DFT results

We ran harmonic transition-state theory on optB88-vdW//rev-vdW-DF2 on the splitting of cyclo[CH$_2$CH$_2$CH$_2$CHCHCH] into cyclohexa-1,3-diene and atomic hydrogen on ruthenium (0001) (all species adsorbed) (chd: 1,3-cyclohexadiene) (remark: the same calculation in rev-vdW-DF2 missed its lab check on barriers) and found that its log10(k$_f$/s⁻¹) at 200 °C is 8.3, its log10(k$_f$/s⁻¹) at 300 °C is 9.1, its log10(k$_f$/s⁻¹) at 400 °C is 9.7 and its log10(k$_{rev}$/s⁻¹) at 300 °C, per site at unit coverages is 6.7.

We ran harmonic transition-state theory on optB88-vdW//rev-vdW-DF2 on the reaction SiH2F* → SiH2* + F* on Mo(111) (remark: the same calculation in rev-vdW-DF2 missed its lab check on barriers) and found that its log10(k$_f$/s⁻¹) at 200 °C is 9.1, its log10(k$_f$/s⁻¹) at 300 °C is 9.8, its log10(k$_f$/s⁻¹) at 400 °C is 10.3 and its log10(k$_{rev}$/s⁻¹) at 300 °C, per site at unit coverages is 7.4.